DFT results

SmRh2 in Fd-3m
functional: GGA-PBE
elastic shear modulus: 58 GPa
Young's modulus (Y): 153 GPa

Ni3In2Se2 in R-3m
functional: r²SCAN
elastic shear modulus: 35 GPa
Young's modulus (Y): 91 GPa